{"formula": "reaction 3 WOF4(g) + 3/2 CH3CH2I(g) → W(s) + 2 WF6(g) + 3 CO(g) + 3 H2(g) + 3/2 HI(g)", "xc": "ωB97M-V with measured sublimation enthalpies", "remark": "this method missed its lab check", "reaction enthalpy at 298 K [eV]": 4.86}